Calculated properties

With a mean-field microkinetic model on rev-vdW-DF2 (worse than guessing on published processes), we obtain for thermal ALD of PtSi on Si-terminated PtSi(011) (axes b < a < c) from Pt(PF3)4, then SiH2Cl2 (doses: 10 Pa for 2 s then 100 Pa for 10 s, with 5 s purges) (remark: this model missed its lab check; growth from the precursor alone may be false; saturation is unsure, as dense layers rebuild the surface; no growth of PtSi; that may be false, as this functional puts deposition too far uphill) a net Pt growth per cycle (100 °C) of 0.00 atoms/nm² and a net Si growth per cycle (100 °C) of 0.00 atoms/nm².